Pr2BiO2 [I4/mmm], (101) surface, 3.8 Å film; r2SCAN (remark: doubtful); magnetic moment per atom: 0.85 μ_B/atom
trigonal Nb2Si3C5 [P3m1, no. 156], point defect N_C (site 3 of 5), 1/20 substitution; PET-MAD-S 1.6 (machine-learned potential); substitution energy: -1.99 eV